DFT results

Li<sub>2</sub>In(HPO<sub>4</sub>)(PO<sub>4</sub>) (space group P2<sub>1</sub>) was studied in DFT (r2SCAN), where its electron effective mass for density of states calculations equals 0.60 m_0, its effective density of states at the conduction band edge at 300 K equals 1.2e+19 cm⁻³, its energy separation between the two lowest conduction bands equals 1.35 eV, its m<sub>h</sub>* equals 6.8 m_0, its effective hole mass for density of states calculations equals 13 m_0 and its effective density of states at the valence band edge at 300 K equals 1.2e+21 cm⁻³.
Within r2SCAN+rVV10, C<sub>8</sub>H<sub>9</sub>N<sub>3</sub>O<sub>3</sub> (space group P2<sub>1</sub>) is found to have an electron effective mass for density of states calculations of 8.6 m_0, an effective density of states at the conduction band edge at 300 K of 6.3e+20 cm⁻³, an energy separation between the two lowest conduction bands of 0.00 eV, a m<sub>h</sub>* of 4.4 m_0, an effective hole mass for density of states calculations of 4.3 m_0 and an effective density of states at the valence band edge at 300 K of 2.3e+20 cm⁻³.